Crystal & Case & Method & Remark & Result \\
\hline
gas-phase reaction Al(acac)(CH3)2 → Al(CH3C(O)CHC(CH2)O)(CH3) + CH4 & acac: acetylacetonate & PBE0-D3(BJ) & the same calculation in ωB97M-V missed its lab check & 298 K enthalpy of reaction 104.3 kJ/mol; reaction entropy ΔS at T = 298 K and p = 1 bar 131 J/(mol K) \\
gas-phase reaction Zr(OiPr)4 + NH3 → Zr(NH2)(OiPr)3 + iPrOH & - & ωB97M-V//PBE0-D3(BJ) & not checked against measurements & molar enthalpy of reaction, Δ_rH_m, at 298 K 79.2 kJ/mol; Gibbs energy change on reaction at 298 K and 1 bar 69 kJ/mol; Gibbs energy change on reaction at 500 K and 1 bar 60 kJ/mol; Gibbs energy change on reaction at 700 K and 1 bar 49 kJ/mol \\
gas-phase ligand exchange Rh(Me-amd)(CO)2 + BH3 → RhH(CO)2 + BH2N(C(CH3)(NCH3))(CH3) & Me-amd: N,N'-dimethylacetamidinate & PW6B95-D3(BJ)//ωB97X-D3(BJ) & not checked against measurements & H(products) − H(reactants) at 298 K -27.1 kJ/mol \\
gas-phase reaction cod → cyclo[CCH2CH2CHCHCH2CH2CH] + H & cod: 1,5-cyclooctadiene & ωB97M-V//PBE0-D3(BJ) & not checked against measurements & 298 K enthalpy of reaction 436.2 kJ/mol \\
gas-phase reaction Zn(NMe2)2 + H2O → Zn(NMe2)(OH) + HNMe2 & - & CCSD(T)//PBE0-D3(BJ) & not checked against measurements & molar enthalpy of reaction, Δ_rH_m, at 298 K -18.5 kJ/mol \\
the gas-phase oxidative addition Ru(tmm)(CO)2 + N2H4 → Ru(NH2)2(tmm)(CO)2 & tmm: trimethylenemethane & r2SCAN-D4//ωB97X-D3(BJ) & the same calculation in ωB97M-V missed its lab check on transition metals' reaction enthalpies; a species has a lower, rearranged form & H(products) − H(reactants) at 298 K -15.8 kJ/mol \\
the gas-phase reaction CoCp(CO) + SiH3NHSiH3 → CoH(N(SiH3)2)Cp(CO) & second reactant: a molecular model of an imide bridge; surface modeled: silicon nitride & PBE0-D3(BJ)//ωB97X-D3(BJ) & not checked against measurements & H(products) − H(reactants) at 298 K 33.3 kJ/mol \\
gas-phase ligand-exchange reaction Nb(CH$_3$O)$_5$ + SiH$_2$Cl$_2$ → Nb(CH$_3$O)$_4$Cl + SiH$_2$ClOCH$_3$ & - & PBE0-D3(BJ)//ωB97X-D3(BJ) & not checked against measurements & H(products) − H(reactants) at 298 K -50.3 kJ/mol \\
gas-phase reaction Mo(C6H6)(CO)3 → Mo(C6H6)(CO)2 + CO & - & CCSD(T)//PBE0-D3(BJ) & the same calculation in ωB97M-V missed its lab check & 298 K enthalpy of reaction 209.3 kJ/mol \\
vapor-phase oxidative addition (OA) step CuCl + SiH$_2$Cl$_2$ → CuH(SiHCl$_2$)Cl & - & CCSD(T)//ωB97X-D3(BJ) & the same calculation in ωB97M-V missed its lab check on transition metals' reaction enthalpies; a large T1 diagnostic; a species has a lower, rearranged form; the path may end in a higher isomer of the product; a species is a high-lying triplet, not what would really form & H(products) − H(reactants) at 298 K 212.8 kJ/mol \\
gas-phase reaction Al(CH3CH(CH2)CH3)2Cl → AlH(CH3CH(CH2)CH3)Cl + CH3C(CH2)CH3 & - & CCSD(T)//PBE0-D3(BJ) & the same calculation in ωB97M-V missed its lab check & 298 K enthalpy of reaction 107.1 kJ/mol \\
insertion RhCl(PF₃)₂(g) + SiH₂(g) → Rh(SiH₂Cl)(PF₃)₂(g) & - & PBE0-D3(BJ)//ωB97X-D3(BJ) & the same calculation in ωB97M-V missed its lab check on transition metals' reaction enthalpies & H(products) − H(reactants) at 298 K -302.7 kJ/mol \\
gas-phase reaction MoOCl4 + SiF(OH)(OSiH3)2 → MoO(OSiF(OSiH3)2)Cl3 + HCl & second reactant: a molecular model of a silanol beside a fluoride; surface modeled: silica & r2SCAN-D4//ωB97X-D3(BJ) & not checked against measurements & H(products) − H(reactants) at 298 K -14.8 kJ/mol \\
gas-phase reaction V(tBu)4 → VH(tBu)3 + Me2C=CH2 & - & ωB97M(2)//PBE0-D3(BJ) & not checked against measurements & molar enthalpy of reaction, Δ_rH_m, at 298 K 75.4 kJ/mol \\
the gas-phase abstraction SiH2I2 + H → SiH2I + HI & - & PBE0-D3(BJ)//ωB97X-D3(BJ) & - & H(products) − H(reactants) at 298 K 8.1 kJ/mol \\
gas-phase protolysis InCp + HCOOH → In(HCOO) + CpH & - & PBE0-D3(BJ)//ωB97X-D3(BJ) & - & H(products) − H(reactants) at 298 K 4.6 kJ/mol \\
the gas-phase reaction SnCl3(OtBu) → SnCl3(OH) + Me2C=CH2 & - & PBE0-D3(BJ) & not checked against measurements & molar enthalpy of reaction, Δ_rH_m, at 298 K 71.8 kJ/mol; reaction entropy ΔS$_r$ (298 K, 1 bar) 197 J/(mol K) \\
the gas-phase ligand exchange SiH3N(CH3)2 + AlCl3 → SiH2ClN(CH3)2 + AlHCl2 & - & ωB97M-V//ωB97X-D3(BJ) & not checked against measurements & H(products) − H(reactants) at 298 K 29.9 kJ/mol; Gibbs free energy of reaction at 100 °C and 1 bar 29.7 kJ/mol; Gibbs free energy of reaction at 200 °C and 1 bar 29.9 kJ/mol; Gibbs free energy of reaction at 300 °C and 1 bar 30.1 kJ/mol; Gibbs free energy of reaction at 400 °C and 1 bar 30.3 kJ/mol \\
gas-phase reaction CH2CHCHCCH2 → CH2CHCCCH2 + H & - & CCSD(T)//PBE0-D3(BJ) & not checked against measurements & 298 K enthalpy of reaction 362.8 kJ/mol \\
gas-phase reaction TiHI3 → TiI2 + HI & - & r2SCAN-D4//PBE0-D3(BJ) & not checked against measurements & molar enthalpy of reaction, Δ_rH_m, at 298 K 229.4 kJ/mol \\
the gas-phase abstraction WO2Cl2 + H → WO2Cl + HCl & - & PW6B95-D3(BJ)//ωB97X-D3(BJ) & the same calculation in ωB97M-V missed its lab check on transition metals' reaction enthalpies; strong spin-orbit coupling is left out & H(products) − H(reactants) at 298 K 16.8 kJ/mol \\
gas-phase reaction Mo(NtBu)2(NMe2)2 + SiH4 → Mo(NtBu)2H(NMe2) + SiH3(NMe2) & - & ωB97M-V//PBE0-D3(BJ) & not checked against measurements & molar enthalpy of reaction, Δ_rH_m, at 298 K 5.1 kJ/mol; Gibbs energy change on reaction at 298 K and 1 bar -6 kJ/mol; Gibbs energy change on reaction at 500 K and 1 bar -15 kJ/mol; Gibbs energy change on reaction at 700 K and 1 bar -25 kJ/mol \\
gas-phase reaction ZrCp2Me2 + H2O → ZrCpMe2(OH) + CpH & - & ωB97M(2)//PBE0-D3(BJ) & not checked against measurements & molar enthalpy of reaction, Δ_rH_m, at 298 K 48.1 kJ/mol \\
gas-phase reaction InMe2(dmp) + HF → InMe2F + NMe2Pr & dmp: 3-dimethylaminopropyl & ωB97M-V//PBE0-D3(BJ) & not checked against measurements & molar enthalpy of reaction, Δ_rH_m, at 298 K -45.8 kJ/mol; Gibbs energy change on reaction at 298 K and 1 bar -65 kJ/mol; Gibbs energy change on reaction at 500 K and 1 bar -77 kJ/mol; Gibbs energy change on reaction at 700 K and 1 bar -87 kJ/mol \\